First-principles data

## individual platinum atom adsorbed on the (110) surface of molybdenum under an equibiaxial compressive strain of 1.5%
PBEsol results
remark: the same calculation in r2SCAN+rVV10 missed its lab check on metal adatoms
adsorption energy from the free atom (negative if bound): -6.897 eV

## wurtzite GaN (P63mc), B on Ga's site next to interstitial F, charge 0, spin 1/2, about Cs symmetry, nucleus: Ga with 4 N at 1.90 to 1.94 Å, 1.9 Å from the atom with the most spin, mean of 2 alike
r²SCAN on HSE06 geometries results
quadrupole coupling eQVzz/h of ⁶⁹Ga: -21.3 MHz
net spin on the atom (in its Voronoi cell): -0.006 electrons

## InGaZnO$_4$ in a low-density amorphous state at 5.24 g/cm³, H atom (neighbours Ga at 1.55 Å (which has 3 O); nearest O at 2.69 and 2.71 Å) at an O vacancy holding one H (charge 0; as H on metal; the missing O was bonded to 2 In and 1 Ga; nearest metals Ga at 2.0 Å, In at 2.3 Å, In at 2.9 Å, Ga at 3.0 Å and In at 3.5 Å)
r2SCAN results
remark: not checked against measurements; a learned potential made the glass; it may ionize in a larger cell; this form is never the stable one in HSE06
isotropic ¹H hyperfine coupling: 9.8 MHz
principal ¹H hyperfine value (smallest in size): 9.0 MHz
principal ¹H hyperfine value (middle in size): 9.3 MHz
principal ¹H hyperfine value (largest in size): 11.0 MHz

## InAl$_3$As$_4$ (P$\bar{4}$3m, cubic), Fe at the Al position, chemically ordered alloy
HSE06 results
remark: this method missed its lab check
highest stable charge: 0.00 e
lowest stable charge: -1 e